compound  space group  functional  DMFT thermopower in the paramagnetic state at 600 K [uV/K]
hexagonal DyFe4B  No. 191  r²SCAN+DMFT at 600 K with a fixed double counting, paramagnetic, with an assumed rate for phonons  -2